First-principles data

compound	system	functional	remark	size of the quadrupole coupling C_Q of ¹⁷O (mean over the 3 sites where it's bonded to 1 In and 2 Ga) [MHz]	size of the quadrupole coupling C_Q of ¹⁷O (mean over the 4 sites where it's bonded to 1 In, 1 Ga and 1 Zn) [MHz]
amorphous InGaZnO4 of low density (5.24 g/cm³)	O atom (of those within 4 Å) whose 1s level changes most at an O vacancy holding one H (charge -1; with two electrons trapped on metals)	r2SCAN meta-GGA	such values missed their lab check; a learned potential made the glass; some sites may ionize in a larger cell; some sites include a lasting rearrangement of the glass; most sites are probably less stable than at charge +1	4.31	4.76